First-principles data

We ran r²SCAN on the recoil ejection of O from the surface of α-cristobalite SiO2(101) with 4.9 single silanols per nm² (kick along the outward normal to the O atom, which has 2 O-Si bonds to the surface and lies 1.50 Å below the highest atom, 1.63 nm² cell at 0 K) and found that its mean length of its O-Si bonds to the surface (before the kick) is 1.62 Å, its Bader charge of the kicked O (before the kick) is -1.61 e and its mean Bader charge of the Si bonded to it (before the kick) is 3.24 e.